Simulation summary

r²SCAN+rVV10 predicts that orthorhombic Cs5As2Cl2 in Cmce has a spacing between the uppermost valence band and the next one of like spin of 0.00 eV.